First-principles data

crystal & symmetry & experimental value & method & remark & calculated band gap [eV] \\
\hline
orthorhombic As2CaMgSr & Cmc21, No. 36 & - & HSE & - & 1.5 \\
AgZn2GaSe4 & I-4 & - & HSE & - & 1.6 \\
rhombohedral Cd3In2S6 & R3, No. 146 & - & HSE & - & 2.3 \\
Rb2Se2O5 & P1 & - & GW (G0W0 from HSE06) & - & 6.9 \\
orthorhombic AsBr3Hg3 & Pnma, No. 62 & - & r2SCAN+rVV10 & - & 1.2 \\
tetragonal Ge3Mo5 & I4/mcm, No. 140 & band gap = 0 eV (metallic, no gap) & r²SCAN & - & 0.0 \\
La2MnSb4 & P-4m2 & - & r²SCAN & - & 0.0 \\
orthorhombic AlCoF5 & Immm, No. 71 & - & PBE0 & - & 6.0 \\
orthorhombic LaLiNi & Cmcm, No. 63 & - & r²SCAN & - & 0.0 \\
TcSi & P213 & - & r²SCAN & - & 0.0 \\
rhombohedral Ag2O6TeZr & R-3, No. 148 & - & HSE & - & 3.5 \\
SmBiS3 & Pnma & - & HSE & 4f levels left out & 2.3 \\